{"formula": "BaSrSnO4", "sg": "#63", "xc": "PBEsol", "E_form [eV atom⁻¹]": -2.49}